DFT results

Al1 As2 In3 P2 (No. 35) | LDA (remark: doubtful: it includes the strain energy of another functional's geometry) | heat of formation: -0.28 eV/atom
Al1 O1 Zr3 (No. 63) | HSE06 | heat of formation: -1.38 eV/atom
Al3 Au1 Y4 (No. 25) | LDA (remark: doubtful: it includes the strain energy of another functional's geometry) | heat of formation: -0.52 eV/atom
Cd3 Hg2 Se6 Sn1 (No. 5) | HSE06 (remark: doubtful: it includes the strain energy of another functional's geometry) | heat of formation: -0.41 eV/atom
Bi4 P4 S3 Se8 Te1 (No. 6) | PET-MAD-S 1.6+D3(BJ) (machine-learned potential) | heat of formation: -0.17 eV/atom
In1 Y1 Zn1 (No. 44) | r2SCAN | heat of formation: -0.56 eV/atom
Ag1 Cu4 Ru2 (No. 160) | r2SCAN | heat of formation: 0.26 eV/atom
Hf1 Pt1 S6 Ti1 (No. 156) | rev-vdW-DF2 | heat of formation: -1.21 eV/atom
Al1 Sn3 Y12 (No. 123) | optB88-vdW (remark: doubtful: it includes the strain energy of another functional's geometry) | heat of formation: -0.39 eV/atom
Au1 Ba6 Mg1 (No. 139) | r2SCAN | heat of formation: -0.17 eV/atom
Ge7 Se6 Te1 (No. 12) | LAK (remark: doubtful: it includes the strain energy of another functional's geometry) | heat of formation: 0.04 eV/atom
Ge4 Hf1 Ni6 (No. 187) | PET-OMat-S (machine-learned potential) | heat of formation: -0.40 eV/atom
B2 Ga1 In1 P4 (No. 5), C2 order | HSE06 | heat of formation: -0.10 eV/atom
Co5 Cu2 Ni3 (No. 38) | SevenNet-l3i5 (machine-learned potential) | heat of formation: 0.04 eV/atom
C3 Ta3 Ti1 W2 (No. 156) | HSE06 | heat of formation: -0.56 eV/atom
Ge1 Li2 Lu2 Pd2 Si1 (No. 160) | PBEsol | heat of formation: -0.74 eV/atom